ScBP$_2$ (P$\bar{3}$m1), uniaxial strain ∥ [0001]: +0.75% / PBE+D3(BJ) / D(E) averaged from about 0.2 eV below to about 0.2 eV above E$_F$ 0.473 states/eV per atom / strain energy per atom 0.683 meV atom⁻¹ / σ (uniaxial, tension positive) 1.941 GPa
AgCuAl (C2/m) / GGA-PBE / D(E) averaged from about 0.2 eV below to about 0.2 eV above E$_F$ 0.243 states/eV per atom
ordered Hf$_{0.5}$Ti$_{0.5}$N (C2/m), at the lattice parameters of HfZrN$_2$ / vdW-DF-cx / D(E) averaged from about 0.2 eV below to about 0.2 eV above E$_F$ 0.363 states/eV per atom
TaSnSe$_4$, nanosheet / GGA-PBEsol / D(E) averaged from about 0.2 eV below to about 0.2 eV above E$_F$ 0.420 states/eV per atom
HfNiGeSi (Pm), -1.2% equibiaxial strain in (001) / SCAN / D(E) averaged from about 0.2 eV below to about 0.2 eV above E$_F$ 0.495 states/eV per atom
ReSeTe, nanosheet, at the lattice parameters of WSeTe / r²SCAN / D(E) averaged from about 0.2 eV below to about 0.2 eV above E$_F$ 1.125 states/eV per atom
delta-Al$_3$Pd$_2$ (P$\bar{3}$m1) / BLYP / D(E) averaged from about 0.2 eV below to about 0.2 eV above E$_F$ 0.230 states/eV per atom
La$_2$RuInO$_6$ (I4/m) / GGA-PBE / D(E) averaged from about 0.2 eV below to about 0.2 eV above E$_F$ 0.549 states/eV per atom / spin polarization P close to the Fermi level -99.05 % / max. atomic spin moment m$_s$ 0.750 μB
TaMoSe$_2$Te$_2$ (P3m1) / optB88-vdW / D(E) averaged from about 0.2 eV below to about 0.2 eV above E$_F$ 0.513 states/eV per atom
Ta$_2$Sn (P6$_3$/mmc), at the lattice parameters of Ta$_2$Ga / GGA-PBE / D(E) averaged from about 0.2 eV below to about 0.2 eV above E$_F$ 0.751 states/eV per atom
RuMo2Si6 (P-3m1), at 1.5 GPa / GGA-PBEsol / D(E) averaged from about 0.2 eV below to about 0.2 eV above E$_F$ 0.534 states/eV per atom
HfSTe (P3m1) / rVV10 (remark: doubtful) / D(E) averaged from about 0.2 eV below to about 0.2 eV above E$_F$ 0.161 states/eV per atom
ThCo$_2$Ge$_2$ (P4/nmm) / r²SCAN / D(E) averaged from about 0.2 eV below to about 0.2 eV above E$_F$ 0.778 states/eV per atom / spin polarization P close to the Fermi level 2.34 % / max. atomic spin moment m$_s$ 0.847 μB
CoFe (Pm-3m) / AM05 / D(E) averaged from about 0.2 eV below to about 0.2 eV above E$_F$ 0.754 states/eV per atom / average Fermi velocity 3.281 10⁵ m/s / spin polarization P close to the Fermi level -63.09 % / Voigt–Reuss–Hill shear modulus 107.3 GPa / Hill-averaged Young's modulus 278.2 GPa / elastic constant C$_{11}$ 311.1 GPa
Au$_2$PbPSb (Amm2) / WC / D(E) averaged from about 0.2 eV below to about 0.2 eV above E$_F$ 0.375 states/eV per atom
InHgO (P4/mmm) / AM05 / D(E) averaged from about 0.2 eV below to about 0.2 eV above E$_F$ 0.397 states/eV per atom / average Fermi velocity 7.106 10⁵ m/s
ordered Sn$_{0.2}$Ge$_{0.8}$ (I$\bar{4}$m2) / SCAN / D(E) averaged from about 0.2 eV below to about 0.2 eV above E$_F$ 0.051 states/eV per atom
Ag2F (P-3m1) / PBE+SOC / D(E) averaged from about 0.2 eV below to about 0.2 eV above E$_F$ 0.117 states/eV per atom
Fe$_3$PtNi (P4mm), +2.4% [001] uniaxial strain, lateral dimensions fixed / GGA-PBEsol (remark: doubtful) / D(E) averaged from about 0.2 eV below to about 0.2 eV above E$_F$ 0.789 states/eV per atom / spin polarization P close to the Fermi level -48.28 % / strain energy per atom 5.420 meV atom⁻¹
ZrTiMo2Si4 (Pmm2) / LAK / D(E) averaged from about 0.2 eV below to about 0.2 eV above E$_F$ 0.502 states/eV per atom
ordered In$_{0.5}$Al$_{0.5}$ (R$\bar{3}$m) / DFT-LDA (remark: doubtful: it relaxed to a cell whose proportions differ from the given one's by over 8%) / D(E) averaged from about 0.2 eV below to about 0.2 eV above E$_F$ 0.377 states/eV per atom / average Fermi velocity 14.68 10⁵ m/s
CoRhAl (Pmmm) / GGA-PBEsol / D(E) averaged from about 0.2 eV below to about 0.2 eV above E$_F$ 0.862 states/eV per atom / average Fermi velocity 3.863 10⁵ m/s / spin polarization P close to the Fermi level -53.24 % / max. atomic spin moment m$_s$ 1.817 μB
ordered Hf$_{0.5}$Ti$_{0.5}$Ge$_{0.5}$Si$_{1.5}$ (C2) / GGA-PBE / D(E) averaged from about 0.2 eV below to about 0.2 eV above E$_F$ 0.343 states/eV per atom
MnFe$_2$Ni (P3m1) / WC (remark: doubtful) / D(E) averaged from about 0.2 eV below to about 0.2 eV above E$_F$ 1.271 states/eV per atom / average Fermi velocity 2.532 10⁵ m/s / spin polarization P close to the Fermi level -8.27 % / max. atomic spin moment m$_s$ 2.002 μB
Cs$_2$MnFeS$_4$ (Imm2), -3% (001) biaxial strain, out-of-plane dimension fixed / optB88-vdW (remark: not the ground state; doubtful) / D(E) averaged from about 0.2 eV below to about 0.2 eV above E$_F$ 0.304 states/eV per atom / spin polarization P close to the Fermi level 2.28 %
ordered Zr$_{0.5}$Ti$_{0.5}$Se$_2$ (I$\bar{4}$m2) / GFN1-xTB (tight binding) / D(E) averaged from about 0.2 eV below to about 0.2 eV above E$_F$ 0.554 states/eV per atom
TiVC (P3m1) / r²SCAN / D(E) averaged from about 0.2 eV below to about 0.2 eV above E$_F$ 1.028 states/eV per atom / average Fermi velocity 2.314 10⁵ m/s
Pb$_2$Mo$_3$C$_3$Sn$_2$ (P3m1) / GGA-PBE / D(E) averaged from about 0.2 eV below to about 0.2 eV above E$_F$ 0.488 states/eV per atom
K$_2$ZrWO$_6$ (P4/mmm) / GGA-PBE / D(E) averaged from about 0.2 eV below to about 0.2 eV above E$_F$ 0.093 states/eV per atom
Ti (Im$\bar{3}$m) / PBE+SOC / D(E) averaged from about 0.2 eV below to about 0.2 eV above E$_F$ 2.307 states/eV per atom / average Fermi velocity 2.948 10⁵ m/s
ordered Ta$_{0.5}$Nb$_{0.5}$Te$_2$ (P$\bar{6}$m2), +1% equibiaxial strain in (0001) / optB88-vdW / D(E) averaged from about 0.2 eV below to about 0.2 eV above E$_F$ 0.989 states/eV per atom
Li$_2$AgNbO$_4$ (P$\bar{6}$m2) / GGA-PBE / D(E) averaged from about 0.2 eV below to about 0.2 eV above E$_F$ 0.203 states/eV per atom